When Cd3MgO4 (P-43m) is calculated with DFT-HSE06, the complexity factor of the electrons in HSE06 is 1, the electron mass in HSE06, in the lightest direction is 0.25 mₑ, the electron mass in HSE06, in the heaviest direction is 0.25 mₑ, the assured complexity factor of the electrons in HSE06 is 1, the assured density-of-states mass of the electrons in HSE06 is 0.24 mₑ and the least vertical distance from the electrons' band to the next, near its edge, in HSE06, up to 5 eV is 4.80 eV.